DFT results

The Fe(Ga)-B(Ga) complex in wurtzite gallium(III) nitride [P63mc, #186] (charge +1, spin 3, about C1 symmetry, nucleus: Ga with 4 N at 1.93 to 1.95 Å, 3.16 Å from the atom with the most spin) was studied in DD-PBE0 on HSE06 geometries (remark: a state with opposed spins is lower; not HSE06's ground state), where its quadrupole coupling eQVzz/h of ⁶⁹Ga equals 11.2 MHz and its net spin on the atom (in its Voronoi cell) equals 0.006 electrons. Within DD-PBE0 on HSE06 geometries, the In(Ga)-Ca(Ga) complex in β-gallia [C2/m, #12] (charge 0, spin 1/2, on the Ga site with 6 O at a mean 2.00 Å and the Ga site with 6 O at a mean 2.00 Å, about C1 symmetry, nucleus: Ga with 6 O at 1.94 to 2.08 Å, 4.39 Å from the atom with the most spin) is found to have a quadrupole coupling eQVzz/h of ⁶⁹Ga of 11.7 MHz and a net spin on the atom (in its Voronoi cell) of 0.000 electrons.